Calculated properties

## HfV3O9 [Cc]
r²SCAN+U results
hafnium 5d occupation number per atom: 1.6
occupied Hf 5d band center relative to the valence band maximum: -5.22 eV
vanadium 3d occupation number per atom: 2.9
occupied V 3d band center relative to the valence band maximum: -5.18 eV
oxygen 2p occupation number per atom: 4.8
occupied O 2p band center relative to the valence band maximum: -4.35 eV

## GaCrTeO6 [P42nm]
r²SCAN+U results
tellurium 5s occupation number per atom: 0.7
occupied Te 5s band center relative to the valence band maximum: -10.53 eV
tellurium 5p occupation number per atom: 1.3
occupied Te 5p band center relative to the valence band maximum: -6.36 eV
oxygen 2p occupation number per atom: 5.0
occupied O 2p band center relative to the valence band maximum: -3.49 eV

## C14H14N8NiO2 [P21/c]
r²SCAN+rVV10 results
nitrogen 2p occupation number per atom: 3.3
occupied N 2p band center relative to the valence band maximum: -4.98 eV
hydrogen 1s occupation number per atom: 0.7
occupied H 1s band center relative to the valence band maximum: -6.05 eV

## YPdCuSi2 [I-4m2]
r2SCAN results
interband part of Im ε(ω) at a photon energy of 0.5 eV: 21
interband part of Im ε(ω) at a photon energy of 0.75 eV: 24
interband part of Im ε(ω) at a photon energy of 1 eV: 28
interband part of Im ε(ω) at a photon energy of 1.25 eV: 17
interband part of Im ε(ω) at a photon energy of 1.5 eV: 13
interband part of Im ε(ω) at a photon energy of 2 eV: 12

## C10H13N3O [P-1]
r²SCAN + SOC results
valence-band spin splitting: 0.00 meV
valence-band spin-splitting coefficient α: 0.00 eV Å
conduction-band spin splitting: 0.00 meV
SOC-induced spin-splitting parameter α (conduction band): 0.00 eV Å

## ordered AgIn0.5Al0.5 [Pmm2]
r2SCAN results
L* value: 90
CIELAB a* (+ red, − green): 1
b* coordinate in CIELAB colour space: 3
chroma (C*ab): 3

## Ba3MgAg2 [P4/mmm]
r2SCAN results
unscreened Drude plasma frequency ħω_p: 3.72 eV
first (lowest) plasmon energy: 8.60 eV
αs (opaque sample): 46 %
visible light transmission (VLT) through a 10 nm film: 38 %
width of the photon-energy range with hyperbolic dispersion: 0.00 eV
average interband contribution to Im(ε) in the 800–2500 nm range: 12

## Rb3PmAc2Se6 [C2/m]
r²SCAN+rVV10 shifted to the HSE06 gap results
remark: 4f levels left out
absorption threshold for vertical transitions at α = 1 μm⁻¹: 3.38 eV
computed absorption threshold measured from the band-gap energy: 0.30 eV
absorption threshold for vertical transitions at α = 10 μm⁻¹: 3.53 eV
α_dir(589 nm): 0.00 per μm
ideal solar conversion efficiency of a 0.5 micron thick PV cell without phonon-assisted absorption: 1.7 %